Simulation summary

At the PET-OMAD-S (machine-learned potential) level, a neutral In-site vacancy (site 2 of 4) in triclinic In<sub>4</sub>GaBAs<sub>6</sub> [No. 1] (36-atom cell, from the pure elements) shows an energy of formation of 2.32 eV.

At the SCAN level, a neutral Pd-on-Si antisite in HfPdSi [Pnma] (24-atom cell, from the pure elements) (remark: doubtful: it includes the strain energy of another functional's geometry) shows an energy of formation of 1.72 eV.

According to DFT (PBEsol), a neutral Al vacancy (next to 8 Al and 2 Fe) in LaFeAl11 [P-1] (26-atom cell, from the pure elements) has an energy of formation of 0.69 eV.

At the DFT-LDA level, a neutral interstitial O atom in rhombohedral Ga<sub>6</sub>AlAsSb<sub>6</sub> [No. 160] (42-atom cell, from the pure elements) (remark: doubtful: it includes the strain energy of another functional's geometry) shows an energy of formation of -2.97 eV.

According to DFT (PBEsol), a neutral interstitial B atom in monoclinic La<sub>2</sub>AgGa<sub>2</sub> [No. 12] (30-atom cell, from the pure elements) has an energy of formation of 1.09 eV.

According to DFT (PBEsol), a neutral Se-on-S antisite defect (site 4 of 5) in monoclinic Cd<sub>2</sub>Zn<sub>4</sub>S<sub>5</sub>Se [No. 8] (36-atom cell, from the pure elements) has an energy of formation of 0.23 eV.

At the HSE06 hybrid DFT level, a neutral Al-site vacancy (6-fold site) in trigonal Rh<sub>2</sub>Al<sub>3</sub> [No. 164] (30-atom cell, Al-rich) (remark: doubtful: it includes the strain energy of another functional's geometry) shows an energy of formation of 3.29 eV.

At the r2SCAN+rVV10 level, a neutral S-on-Mo antisite defect (site 1 of 4) in triclinic Mo<sub>4</sub>SSe<sub>5</sub>Te<sub>2</sub> [No. 1] (24-atom cell, from the pure elements) shows an energy of formation of 4.86 eV.

At the BEEF-vdW level, a neutral Te vacancy (next to 1 Pt and 2 Sn) in Sn3PtS6Te2 [Cm] (24-atom cell, from the pure elements) shows an energy of formation of 0.70 eV.

At the TM level, a neutral Se-site vacancy (next to 3 Cr and 1 Zn) in rhombohedral Zn<sub>2</sub>Cr<sub>3</sub>GaSe<sub>8</sub> [No. 166] (28-atom cell, from the pure elements) (remark: not the ground state; doubtful: it includes the strain energy of another functional's geometry) shows an energy of formation of 3.29 eV.

According to r2SCAN-L, a neutral Sc-site vacancy (18-fold site) in hexagonal Sc<sub>2</sub>Ni<sub>12</sub>P<sub>7</sub> [No. 174] (42-atom cell, from the pure elements) (remark: doubtful: it includes the strain energy of another functional's geometry) has an energy of formation of 3.24 eV.

According to r2SCAN meta-GGA, a neutral Ba-site vacancy (site 2 of 2) in tetragonal Ba<sub>8</sub>AgAs<sub>5</sub> [No. 82] (28-atom cell, from the pure elements) has an energy of formation of 2.26 eV.

At the DFT-LDA level, a neutral Si-site vacancy (site 5 of 7) in orthorhombic Sn<sub>5</sub>Si<sub>7</sub> [No. 25] (24-atom cell, Sn-rich) shows an energy of formation of 2.50 eV.

At the PET-OMAD-S (machine-learned potential) level, a neutral Ca interstitial in tetragonal Ca<sub>3</sub>YIn<sub>12</sub> [No. 123] (32-atom cell, from the pure elements) shows an energy of formation of 1.43 eV.

At the GAM level, a neutral Cu-on-Ti antisite (next to 5 Al, 7 Cu and 4 Ti) in TiCuAl [Amm2] (36-atom cell, from the pure elements) (remark: doubtful: it includes the strain energy of another functional's geometry) shows an energy of formation of 0.62 eV.

According to PET-MAD-S 1.6 (machine-learned potential), a neutral Ge-site vacancy (site 3 of 3) in orthorhombic ordered Si<sub>0.5</sub>Ge<sub>0.3</sub>Sn<sub>0.2</sub> [No. 44] (30-atom cell, from the pure elements) has an energy of formation of 3.52 eV.

According to SevenNet-l3i5 (machine-learned potential), a neutral S vacancy (site 2 of 4) in Zr3S4Te2 [P3m1] (36-atom cell, from the pure elements) (remark: doubtful: it includes the strain energy of another functional's geometry) has an energy of formation of 3.29 eV.

According to r2SCAN meta-GGA, a neutral Sc-on-Al antisite defect in orthorhombic MgScAlO<sub>4</sub> [No. 74] (28-atom cell, from the pure elements) has an energy of formation of -0.91 eV.

At the MACE-MPA-0 (machine-learned potential) level, a neutral K interstitial in trigonal K<sub>2</sub>AgCoH<sub>6</sub> [No. 164] (30-atom cell, from the pure elements) shows an energy of formation of 0.85 eV.

According to DFT-LDA, a neutral Te interstitial in CuGa4AlTe8 [P-42m] (28-atom cell, from the pure elements) (remark: doubtful: it includes the strain energy of another functional's geometry) has an energy of formation of 1.82 eV.

At the r2SCAN meta-GGA level, a neutral vanadium-on-Nb antisite defect in cubic NbV<sub>4</sub>In [No. 216] (24-atom cell, from the pure elements) shows an energy of formation of 0.69 eV.

According to DFT (PBEsol), a neutral Ni-on-Ag antisite in CoNi2AgAl4 [P4/mmm] (32-atom cell, from the pure elements) has an energy of formation of -1.09 eV.

At the r2SCAN+D3(BJ)-ATM level, a neutral O-site vacancy in trigonal SrPtWO<sub>6</sub> [No. 149] (27-atom cell, from the pure elements) shows an energy of formation of 2.42 eV.

According to DFT (PBEsol), a neutral O-site vacancy (site 4 of 5) in orthorhombic La<sub>3</sub>Ti<sub>4</sub>O<sub>12</sub> [No. 38] (38-atom cell, from the pure elements) has an energy of formation of 6.08 eV.

At the DFT (PBEsol) level, a neutral Ni-on-Hf antisite defect in trigonal Hf<sub>3</sub>Zr<sub>3</sub>NiSb<sub>2</sub> [No. 157] (27-atom cell, from the pure elements) shows an energy of formation of 1.13 eV.

According to r2SCAN meta-GGA, a neutral Pt-on-Si antisite defect in tetragonal CaPt<sub>2</sub>ZnSi [No. 129] (30-atom cell, from the pure elements) has an energy of formation of 1.17 eV.

At the r2SCAN meta-GGA level, a neutral Al interstitial in orthorhombic LiAlSi<sub>2</sub>O<sub>6</sub> [No. 21] (40-atom cell, from the pure elements) shows an energy of formation of 4.12 eV.

At the DFT (PBEsol) level, a neutral Pt-on-Al antisite defect (site 1 of 5) in monoclinic Pt<sub>3</sub>Cu<sub>2</sub>Al<sub>10</sub> [No. 12] (45-atom cell, from the pure elements) shows an energy of formation of 1.03 eV.

At the HSE06 hybrid DFT level, a neutral Sb-on-Al antisite defect (site 2 of 6) in monoclinic Al<sub>6</sub>P<sub>3</sub>As<sub>2</sub>Sb [No. 8] (72-atom cell, from the pure elements) shows an energy of formation of 3.01 eV.

At the HSE06+D3(BJ) level, a neutral Hf vacancy (next to 6 S) in Hf3Zr2S6Se4 [P3m1] (45-atom cell, from the pure elements) (remark: doubtful: it includes the strain energy of another functional's geometry) shows an energy of formation of 7.79 eV.

According to r2SCAN meta-GGA, a neutral Mn interstitial in Mn4FeGe3 [P-31m] (32-atom cell, from the pure elements) has an energy of formation of 2.02 eV.

According to DFT (PBEsol), a neutral Al-site vacancy in rhombohedral V<sub>3</sub>Mn<sub>2</sub>Al<sub>2</sub> [No. 166] (28-atom cell, from the pure elements) has an energy of formation of 4.04 eV.